Calculated properties

InZnTm (space group P6₃mc) / DFT-r2SCAN / density 8.90 g/cm³ / energy relative to competing phases -64 meV/atom / DOS at the Fermi level 0.14 per eV per atom